Simulation summary

formula & space group & case & method & remark & result \\
\hline
KCdAsCl6 & P312 & - & r2SCAN+rVV10 & - & field gradient Vzz (K) -0.55 ×10²¹ V/m²; field gradient's asymmetry (K) 0.00; quadrupole coupling size (K) 0.800 MHz; highest NQR line (K) 0.400 MHz; field gradient Vzz (Cd) 1.09 ×10²¹ V/m²; field gradient's asymmetry (Cd) 0.00 \\
orthorhombic intermetallic VIr & Cmmm & - & r2SCAN meta-GGA & - & electrons per atom (filled shells, V 3d) 3.9; band centre from the Fermi level (filled shells, V 3d) -2.46 eV; electrons per atom (filled shells, Ir 5d) 7.9; band centre from the Fermi level (filled shells, Ir 5d) -3.82 eV \\
rhombohedral strontium molybdenum telluride SrMo$_{6}$Te$_{8}$ & R$\bar{3}$ & - & r2SCAN+rVV10 & - & electrons per atom (filled shells, Mo 4d) 5.3; band centre from the Fermi level (filled shells, Mo 4d) -2.47 eV; electrons per atom (filled shells, Te 5s) 1.8; band centre from the Fermi level (filled shells, Te 5s) -11.56 eV; electrons per atom (filled shells, Te 5p) 4.4; band centre from the Fermi level (filled shells, Te 5p) -3.16 eV \\
monoclinic zinc titanium fluoride Zn$_{2}$TiF$_{8}$ & C2/m & - & r2SCAN shifted to the HSE06 gap & - & refractive index at 589 nm (along c) 1.58; refractive index at 589 nm (along a) 1.62; refractive index at 589 nm (along b) 1.62 \\
rhombohedral intermetallic La$_{3}$Ni$_{2}$Rh$_{7}$ & R$\bar{3}$m & - & r2SCAN meta-GGA & - & states at the Fermi level per eV per atom of its element (La 5d) 0.26; states at the Fermi level per eV per atom of its element (La 4f) 0.049; states at the Fermi level per eV per atom of its element (Ni 3d) 0.96; states at the Fermi level per eV per atom of its element (Rh 4d) 0.84 \\
LiTl2CdCl5 & Cmc21 & - & r2SCAN+rVV10 & - & energy above hull 21 meV/atom; cohesive energy 3.07 eV/atom; density 5.03 g/cm³; formation energy with spin-orbit coupling -1.447 eV/atom \\
tetragonal intermetallic Ta$_{4}$FeRh & P4/mcc & - & r2SCAN meta-GGA & - & log moment slope with log volume 4.70; hydrostatic bulk modulus 222 GPa \\
triclinic C$_{6}$H$_{6}$KLiO$_{7}$ & P$\bar{1}$ & - & r2SCAN+rVV10 & - & elastic constant (C24) -2.5 GPa; elastic constant (C25) 0.3 GPa; elastic constant (C26) -27.1 GPa; elastic constant (C34) 0.4 GPa; elastic constant (C35) -0.5 GPa; elastic constant (C36) -3.2 GPa \\
rhombohedral magnesium platinum boride MgPt$_{3}$B & R$\bar{3}$m & - & r2SCAN meta-GGA & metallic, and in good metals electrons carry most of the heat & bulk over shear modulus 2.63; longitudinal sound speed 4.21 km/s; transverse sound speed 2.12 km/s; mean sound speed 2.37 km/s; Debye temperature 289 K; minimum lattice thermal conductivity 0.79 W/(m K) \\
cubic radium yttrium plutonium oxide Ra$_{2}$YPuO$_{6}$ & Fm$\bar{3}$m & - & r2SCAN meta-GGA & - & sizes of spin moments (with spin-orbit coupling, Pu) 2.54 μB \\
monoclinic strontium platinum tin antimonide SrPt$_{2}$SnSb & P2$_{1}$/m & 121Sb Mössbauer parameters & r2SCAN meta-GGA & - & isomer shift against InSb (Sb) 1.37 mm/s; quadrupole coupling (Sb) -1.72 mm/s; field gradient Vzz (Sb) 3.92 ×10²¹ V/m²; field gradient's asymmetry (Sb) 0.19 \\
GaTi3N2 & P63/mmc & - & HSE06 hybrid DFT & - & computed band gap 0.00 eV \\